{"compound": "Pca2_1 ZrO2 (011) slab in vacuum (8 cation layers)", "system": "substitutional N (positive side) and F (negative side) on O sites, 1 of each per 38 Å², polar c-axis", "method": "HSE06 on r2SCAN+rVV10 geometries", "remark": "not checked against measurements; rough, as the bare film leaves this phase", "energy change from the bare film (per pair of charges put on the faces, taking up HF and NH3 and giving off H2O, negative if favorable) [eV]": 1.983}
{"compound": "a free-standing (111) film of 5 cation layers cut from cubic P-43m HfO2", "system": "with 2 H2O taken up on each face per 44 Å² cell", "method": "PBEsol on r2SCAN+rVV10 geometries", "remark": "the same calculation in r2SCAN+rVV10 missed its lab check; the film left that phase as it relaxed, and what it became depends on the search; the bare film was held to its symmetry", "[E(slab + n H2O) − E(bare slab) − n E(H2O)]/n [eV]": -1.489}